DFT results

With r2SCAN, we obtain for TaCrIr6 [P4/mmm] a volume of 14.4 Å³ per atom.
With r2SCAN, we obtain for ordered CuScSi0.5Ge0.5Se4 [C2] a volume of 25.9 Å³ per atom.
With r2SCAN, we obtain for Y3ScO6 [R-3] (at 16 GPa) a volume of 13.0 Å³ per atom.
Calculations on CaRhCoP2 [I-4m2] (at 12 GPa) with r2SCAN yield a lattice constant a of 3.858 Å, a lattice constant c of 9.300 Å, a density of 6.330 g/cm³, a mean distance to the nearest neighbour of 2.392 Å, a shortest distance from Co to its first shell of neighbours of 2.277 Å and a longest distance from Co to its first shell of neighbours of 2.277 Å.